DFT results

- AlGa$_{3}$O$_{4}$F$_{4}$ in P3m1: vdW-DF3-opt2 m$_{e}$* 0.32 mₑ
- Rb4I3BrF4 in Amm2: HISS m$_{e}$* 0.90 mₑ
- Rb$_{4}$AuCl$_{3}$ in Cmmm: r2SCAN (remark: doubtful) m$_{e}$* 0.87 mₑ
- LaCu$_{2}$BiO$_{2}$Se$_{2}$ in P4mm: PBEsol (remark: doubtful: the gap is so narrow that the bands may be inverted) m$_{e}$* 0.17 mₑ
- MgCd$_{2}$ZnSe$_{4}$ in R3m: r2SCAN m$_{e}$* 0.13 mₑ
- Sc$_{2}$SSe$_{2}$ in Immm: mBEEF m$_{e}$* 0.56 mₑ
- MgP$_{2}$ in Pna2$_{1}$: HLE17 m$_{e}$* 0.61 mₑ
- AuBiOSe in P4/nmm: HSE06+D3(BJ) m$_{e}$* 0.22 mₑ
- SrGaTaS$_{5}$ in C2/c: HSE06 m$_{e}$* 0.24 mₑ
- Be$_{4}$IrAl in F$\bar{4}$3m: PBEsol m$_{e}$* 0.21 mₑ
- TiSi$_{2}$C$_{3}$ in P3m1: r2SCAN (remark: doubtful) m$_{e}$* 0.78 mₑ
- RbTlCu$_{2}$I$_{4}$ in I222: PBEsol m$_{e}$* 2.45 mₑ
- Ag$_{2}$GaBSeS$_{3}$ in P1: LDA m$_{e}$* 0.18 mₑ
- TlHSe in Pm: rev-vdW-DF2 m$_{e}$* 0.36 mₑ
- Hg2Mg3S5 in R3m: HSEsol m$_{e}$* 0.18 mₑ
- Cs$_{2}$SeN$_{2}$ in R$\bar{3}$m: WC m$_{e}$* 0.99 mₑ